Simulation summary

1. monoclinic hafnium(IV) oxide (space group P2_1/c, monoclinic), La-for-Hf substitution paired with a W-for-Hf substitution: PBE0 (remark: some electrons of La_Hf–W_Hf(-4) may be the host's own; some electrons of W_Hf(-3) may be the host's own) Eb (positive = bound) for La_Hf¹⁻ + W_Hf³⁻ -> (La_Hf–W_Hf)⁴⁻ 0.01 eV